First-principles data

r2SCAN+rVV10 predicts that Sr2CdAs2 [Cmc21, orthorhombic] has a rms displacement at 298 K (Sr, a) of 0.100 Å, a rms displacement at 298 K (Sr, b) of 0.109 Å, a rms displacement at 298 K (Sr, c) of 0.115 Å, a rms displacement at 298 K (Cd, a) of 0.095 Å, a rms displacement at 298 K (Cd, b) of 0.109 Å and a rms displacement at 298 K (Cd, c) of 0.117 Å. r2SCAN predicts that Er3GaS6 [Cmc21, orthorhombic] has a rms displacement at 298 K (S, a) of 0.088 Å, a rms displacement at 298 K (S, b) of 0.090 Å and a rms displacement at 298 K (S, c) of 0.088 Å. r2SCAN gives LuRe2 [P63/mmc] a rms displacement at 298 K (Lu, c) of 0.063 Å, a rms displacement at 298 K (Lu, perpendicular to c) of 0.065 Å, a rms displacement at 298 K (Re, c) of 0.059 Å and a rms displacement at 298 K (Re, perpendicular to c) of 0.060 Å. r2SCAN predicts that Na3AgS2 [Ibam, orthorhombic] has a rms displacement at 298 K (S, a) of 0.115 Å, a rms displacement at 298 K (S, b) of 0.118 Å and a rms displacement at 298 K (S, c) of 0.131 Å. r2SCAN+U predicts that CsV(SO4)2 [P-3, trigonal] has a rms displacement at 298 K (O, c) of 0.137 Å and a rms displacement at 298 K (O, perpendicular to c) of 0.113 Å. r2SCAN+U predicts that Sr2MnWO6 [P21/c, monoclinic] has a rms displacement at 298 K (Sr, a) of 0.088 Å, a rms displacement at 298 K (Sr, b) of 0.093 Å, a rms displacement at 298 K (Sr, c) of 0.089 Å, a rms displacement at 298 K (Mn, a) of 0.074 Å, a rms displacement at 298 K (Mn, b) of 0.074 Å and a rms displacement at 298 K (Mn, c) of 0.076 Å. r2SCAN+rVV10 gives LaCuTe2 [P2/m, monoclinic] a rms displacement at 298 K (Te, a) of 0.098 Å, a rms displacement at 298 K (Te, b) of 0.103 Å and a rms displacement at 298 K (Te, c) of 0.107 Å. r2SCAN gives Er2Y5Pd2Te2 [Imm2, orthorhombic] a rms displacement at 298 K (Er, a) of 0.113 Å, a rms displacement at 298 K (Er, b) of 0.091 Å, a rms displacement at 298 K (Er, c) of 0.102 Å, a rms displacement at 298 K (Y, a) of 0.096 Å, a rms displacement at 298 K (Y, b) of 0.096 Å and a rms displacement at 298 K (Y, c) of 0.097 Å.